With transition-state theory on rev-vdW-DF2//r²SCAN+rVV10, we obtain for the reaction Mo(PhEt)(PhEt·H)* + H2 → Mo(PhEt·H)(H2)* + PhEt (with the co-reactant's H-H bond parted) on methylated amorphous SiO2 (a model of SiOCH), with 2.8 Si-CH3 and 1.4 OH per nm², carrying the product of O-H* + Mo(PhEt)2 → O-Mo(PhEt)(PhEt·H)* (1.45 nm² supercell, gas pressure 10 Pa) (remark: not checked against measurements; a lower path may exist; an approximate top, which may be no true saddle; its electronic state is in doubt; one patch of a glass that a learned potential made; the precursor's own reaction is doubtful; the slab may have a lower form; with estimated vibrations) a log10 of the rate constant of the reaction from the adsorbed state in s⁻¹ (250 °C) of -2.3.